[DFT (PBEsol)] tetragonal gold zinc tin sulfide Au2ZnSnS4 (#121): heat of formation = -0.25 eV per atom
[PBE+U] wolframite-type MnReO4 (P2/c): heat of formation = -2.05 eV per atom